Calculated properties

c-BN, Cr atom occupying a B lattice site, charge -1, spin 2, about Cs symmetry, nucleus: B with 4 N at 1.50 to 1.58 Å, 2.61 Å from the atom with the most spin; r²SCAN on HSE06 geometries; quadrupole coupling eQVzz/h of ¹¹B: -0.50 MHz; net spin on the atom (in its Voronoi cell): 0.028 electrons